Calculated properties

When PdNiAuIn2 (space group P3m1) is calculated with MACE-MPA-0 (machine-learned potential), the formation energy from the elements is -0.29 eV atom⁻¹. When a (010) slab of Y2ScAlO6 (yttrium scandium aluminum oxide) (space group #14) (11.1 Å film) is calculated with HSE06 hybrid DFT, the electron affinity (EA) is 2.05 eV. When Ag4TeO5 (space group #87) is calculated with SevenNet-0 (machine-learned potential), the V/N is 14.6 Å³/atom. We ran r2SCAN meta-GGA on a neutral niobium vacancy defect (Vac_Nb) (site 2 of 6) in Nb-W-Pt compound Nb14WPt (space group #65) (32-atom cell, from the pure elements) and found that its formation energy E_f is 2.97 eV. We ran r2SCAN meta-GGA on a substitutional chlorine impurity at the selenium site (Cl_Se) (site 2 of 10) in a sheet of Hf3ZrTiSe10 (hafnium zirconium titanium selenide) (1 in 20) and found that its lattice parameter along the a axis is 3.734 Å, its cell parameter along the b axis is 16.28 Å, its geometric thickness (center to center of the outermost atoms) is 3.283 Å, its mean distance between the dopant and its 3 nearest neighbours is 2.669 Å and its change in the in-plane area per atom is -0.521 %. When a substitutional arsenic impurity at the germanium site (As_Ge) (5-fold site) in Ca2Ir4InGe3 (calcium iridium indium germanide) (space group #21) (1 in 9) is calculated with HSE06 hybrid DFT, the near-Fermi-level density of states (DOS, window half-width ≈ 0.4 eV) is 0.283 states/eV per atom. When a (11-20) slab of SrCuAs (strontium copper arsenide) (space group #194) (8.4 Å film) is calculated with HSE06 hybrid DFT (remark: doubtful: this k-mesh is coarse for a metal), the electron affinity (EA) is 2.55 eV. We ran TPSS on a (11-20) slab of Al2BP2As (space group #156) (5.5 Å film) (remark: doubtful: it includes the strain energy of another functional's geometry) and found that its surface energy σ is 0.87 J/m2.